Sr2Au3Ga (Pmm2), point defect Au_Ga⁰, 24-atom supercell, referenced to the pure elements by PET-OMAD-S (machine-learned potential) -> defect formation energy -0.02 eV
Sr4IrO6 (R-3c), point defect Te_Ir, 1-in-4 replacement by BEEF-vdW -> net spin moment of the cell 1 μB, largest spin moment on one atom 0.341 μB
Sc2O2ClBr, sheet by r²SCAN+D3(BJ) (remark: doubtful) -> ionization potential 7.74 eV
BaPd2Ag4 (I4/mmm), (100) surface, 10.5 Å film by LDA -> work function 3.52 eV
CuInS2 (Pnma), (100) surface plane, film thickness 12.8 Å by SOGGA -> ionization potential 5.65 eV [measured: CuInS2 (I-42d): ionisation energy = 5.05 eV]
chalcopyrite AgInSe2, point defect As_In, 1-in-8 replacement by HSE06 (remark: doubtful: it includes the strain energy of another functional's geometry) -> substitution energy 2.45 eV
Ir5Pd (P-3m1), Pt substituting for Pd, 25% Pt by SCAN -> density of states within about 0.4 eV of the Fermi level 0.873 states/eV per atom
CrIr3 (Pm-3m), point defect Ag_Cr, 1-in-8 replacement by PBEsol -> density of states within about 0.4 eV of the Fermi level 0.816 states/eV per atom, spin polarisation near the Fermi level 22.90 %, net spin moment of the cell 5.608 μB, largest spin moment on one atom 1.650 μB